Calculated properties

A Zn atom (neighbours O at 1.84, 1.90 and 1.96 Å; nearest metal In at 2.83 Å; 2.94 Å from the defect) at an O vacancy (charge +2; the missing O was bonded to 1 In, 1 Ga and 1 Zn; nearest metals In at 2.6 Å, Zn at 2.9 Å and Zn at 3.4 Å) in low-density a-InGaZnO4 (ρ = 5.24 g/cm³) was studied in r2SCAN ΔSCF (remark: not checked against measurements; a learned potential made the glass; includes a lasting rearrangement of the glass; without the cell's charged background, about 0.2 eV higher per unit of positive charge), where its Zn 2p chemical shift in binding energy, referenced to the average of all Zn sites in the defect-free film equals 0.82 eV. The nearest metal to an H on metal at interstitial H (charge -1) in amorphous indium-zinc oxide (1:1 In:Zn) was studied in LAK ΔSCF on r2SCAN geometries (remark: not checked against measurements; a learned potential made the glass; without the cell's charged background, about 0.2 eV higher per unit of positive charge; some sites may ionize in a larger cell; some sites include a lasting rearrangement of the glass; most sites probably have a lower form), where its avg. ΔBE(Zn 2p) (10 Zn sites, vs. mean Zn BE of the defect-free film) equals -0.04 eV, its lower end of the range of Zn 2p binding-energy shifts ΔEb at 10 Zn sites (zero at the Zn mean of the film without defects) equals -0.49 eV, its Zn 2p binding energy minus its mean over Zn atoms in the defect-free film, highest of 10 sites where the atom in question is Zn equals 0.40 eV, its average Zn 2p BE shift for the 7 sites with 3 O and 1 H nearest neighbors (vs. the Zn mean in the defect-free film) equals 0.02 eV and its average Zn 2p BE shift for the 3 sites with 4 O and 1 H nearest neighbors (vs. the Zn mean in the defect-free film) equals -0.17 eV. Within LAK ΔSCF on r2SCAN geometries, a Zn atom (neighbours O at 1.95, 1.96 and 2.06 Å; H at 1.69 Å; nearest metal Zn at 2.74 Å; 1.69 Å from the defect) at an O vacancy holding one H (charge +1; as H on metal; the missing O was bonded to 2 In and 2 Zn; nearest metals Zn at 2.2 Å, In at 2.2 Å, Zn at 2.6 Å, Zn at 2.6 Å and In at 2.7 Å) in amorphous In-Ga-Zn-O (In:Ga:Zn = 5:1:6) (remark: not checked against measurements; a learned potential made the glass; without the cell's charged background, about 0.2 eV higher per unit of positive charge) is found to have a Zn 2p chemical shift in binding energy, referenced to the average of all Zn sites in the defect-free film of 0.30 eV. Within HSE06 ΔSCF on r2SCAN geometries, a Zn atom (with a share of the trapped electrons; neighbours O at 2.03, 2.03 and 2.07 Å; nearest metal In at 2.62 Å; 2.39 Å from the defect) at interstitial H (charge -1; as a hydroxyl; nearest metals Zn at 2.4 Å, In at 2.6 Å, Zn at 2.6 Å, In at 2.7 Å and Zn at 2.9 Å) in amorphous In-Ga-Zn-O (In:Ga:Zn = 5:1:3) (remark: not checked against measurements; a learned potential made the glass; it may ionize in a larger cell; metals trap two of the electrons, and in HSE06 such forms are almost never as stable as charge +1; includes a lasting rearrangement of the glass; without the cell's charged background, about 0.2 eV higher per unit of positive charge) is found to have a Zn 2p chemical shift in binding energy, referenced to the average of all Zn sites in the defect-free film of 0.06 eV.